Computed values

With r²SCAN, we obtain for OsV [Pm-3m] (NM calculation) a density of 14.80 g/cm³, a cohesive energy of 6.70 eV/atom and a states at Fermi level of 1.325 per eV per atom.